{"formula": "4H-SiC", "sg": "P63mc", "case": "S on Si's site, on the quasi-cubic site of Si, net spin 0 μB at charge +2 and 1 μB at charge +1", "xc": "HSE06", "remark": "the same atoms are lower as another defect", "(+/2+) CTL above the VBM [eV]": 2.09, "(+/2+) CTL below the CBM [eV]": 1.05}
{"formula": "N on O's site in amorphous In-Ga-Zn oxide (In:Ga:Zn = 1:1:4)", "case": "at an O site originally bonded to Ga at 1.84 Å, Zn at 1.99 Å, In at 2.18 Å, Zn at 2.25 Å", "xc": "HSE06", "remark": "a learned potential made the glass; not checked against measurements, and a related check on crystals missed; one site in one model", "(−/+) CTL above the VBM [eV]": 1.19}
{"formula": "Sn at the Ge site of monolayer GeSe in its puckered, phosphorene-type phase (free-standing)", "xc": "rev-vdW-DF2", "remark": "an unsure charge correction; such values missed their lab check", "(2−/0) CTL above the VBM [eV]": 1.75, "(2−/0) CTL below the CBM [eV]": -0.56, "Fermi-level position of the 0/-2 charge-state transition, with the vacuum level as zero [eV]": -2.96}
{"formula": "silver atom replacing tungsten in a free-standing 2H-WS2 monolayer", "xc": "dielectric-dependent range-separated hybrid r2SCAN", "remark": "such values missed their lab check", "(0/+) CTL above the VBM [eV]": 0.76, "donor ionization energy (0/+) [eV]": 2.16, "Fermi-level position of the +1/0 charge-state transition, with the vacuum level as zero [eV]": -5.67, "acceptor ionization energy (−/0) [eV]": 1.83, "(−/0) CTL below the CBM [eV]": 1.10, "Fermi-level position of the 0/-1 charge-state transition, with the vacuum level as zero [eV]": -4.60}
{"formula": "rutile titanium dioxide", "sg": "P42/mnm, no. 136", "case": "chromium interstitial", "xc": "DD-RSH-CAM", "remark": "a lower state may be missing; less sure for a partly filled d or f shell; this method missed its lab check", "(3+/4+) CTL above the VBM [eV]": 1.06, "(3+/4+) CTL below the CBM [eV]": 3.02, "(0/3+) CTL above the VBM [eV]": 3.51, "(0/3+) CTL below the CBM [eV]": 0.56}
{"formula": "corundum (alumina)", "case": "ruthenium at the aluminum position", "xc": "G₀W₀@r2SCAN + r2SCAN relaxation energies", "remark": "less sure for a partly filled d or f shell; the host's gap may be too narrow; not converged with the cell's size; not checked against measurements", "acceptor ionization energy (−/0) [eV]": 5.30}
{"formula": "ScAl7N8", "sg": "Cm, no. 8", "case": "arsenic at the nitrogen position, ordered alloy, Wyckoff position 2a, coordinated by 4 Al at an average distance of 1.94 Å", "xc": "DD-RSH-CAM", "remark": "an unsure finite-size correction", "(+/6+) CTL above the VBM [eV]": 1.12, "(+/6+) CTL below the CBM [eV]": 4.90}
{"formula": "monoclinic zirconia", "sg": "P21/c, no. 14", "case": "ruthenium at the zirconium position, M_tot = 3 μ_B at q = +1, M_tot = 2 μ_B at q = 0", "xc": "DD-r2SCAN", "(0/+) CTL above the VBM [eV]": 2.28, "donor ionization energy (0/+) [eV]": 3.73}
{"formula": "HfSiO4", "sg": "I41/amd", "case": "Mg on Hf's site", "xc": "HSE06", "remark": "the host's gap may be too narrow", "(2−/0) CTL above the VBM [eV]": 1.18, "(2−/0) CTL below the CBM [eV]": 6.04}
{"formula": "monoclinic hafnium oxide", "sg": "P21/c, no. 14", "case": "complex of a hydrogen interstitial and a nitrogen interstitial, spin state with total moment 1 μB for defect charge +3 and 0 μB for defect charge +2, metastable form of the defect at charge +2", "xc": "r²SCAN", "remark": "the pair isn't bound at some charges; this method missed its lab check", "(2+/3+) CTL above the VBM [eV]": 1.01, "(2+/3+) CTL below the CBM [eV]": 3.57}
{"formula": "interstitial Mo in amorphous Zn2SiO4", "case": "cell average, taking the minimum-energy configuration from each cell", "xc": "HSE06 on r2SCAN geometries", "remark": "not checked against measurements; a learned potential made the glass; an electronic state is unsure; a charge between them is left out, as it didn't stay on the guest", "(+/3+) CTL above the VBM [eV]": 3.01}
{"formula": "Sb on Se's site in free-standing monolayer 2H-WSe2", "xc": "HSE06", "remark": "such values missed their lab check", "(0/+) CTL above the VBM [eV]": -0.17, "donor ionization energy (0/+) [eV]": 2.25, "Fermi-level position of the +1/0 charge-state transition, with the vacuum level as zero [eV]": -5.65, "acceptor ionization energy (−/0) [eV]": 0.66, "(−/0) CTL below the CBM [eV]": 1.41, "Fermi-level position of the 0/-1 charge-state transition, with the vacuum level as zero [eV]": -4.81}
{"formula": "wurtzite GaN", "sg": "P63mc", "case": "Li on Ga's site next to a vacancy of N, net spin 0 μB at charge +1 and 1 μB at charge 0", "xc": "DD-r2SCAN", "remark": "one charge is never the lowest (negative U)", "(0/+) CTL above the VBM [eV]": 1.59, "donor ionization energy (0/+) [eV]": 2.10}
{"formula": "Re on Mo's site beside an adatom of H in free-standing monolayer 2H-MoTe2", "xc": "r2SCAN+rVV10+SOC", "remark": "the same atoms are lower as another defect; such values missed their lab check", "(+/2+) CTL above the VBM [eV]": -0.15, "(+/2+) CTL below the CBM [eV]": 1.19, "Fermi-level position of the +2/+1 charge-state transition, with the vacuum level as zero [eV]": -5.10, "(0/+) CTL above the VBM [eV]": 0.47, "donor ionization energy (0/+) [eV]": 0.57, "Fermi-level position of the +1/0 charge-state transition, with the vacuum level as zero [eV]": -4.48}
{"formula": "α-quartz SiO2", "sg": "P3221", "case": "Pt on Si's site", "xc": "G₀W₀@r2SCAN + r2SCAN relaxation energies", "remark": "spin-orbit coupling matters here, and is left out; less sure for a partly filled d or f shell; an unsure finite-size correction; the host's gap may be too narrow; not converged with the cell's size; not checked against measurements", "(4−/2−) CTL above the VBM [eV]": 8.44}
{"formula": "wurtzite aluminum nitride", "case": "germanium at the aluminum position, M_tot = 1 μ_B at q = 0, M_tot = 0 μ_B at q = -1", "xc": "r²SCAN", "remark": "one charge is never the lowest (negative U); this method missed its lab check", "acceptor ionization energy (−/0) [eV]": 3.75, "(−/0) CTL below the CBM [eV]": 1.16}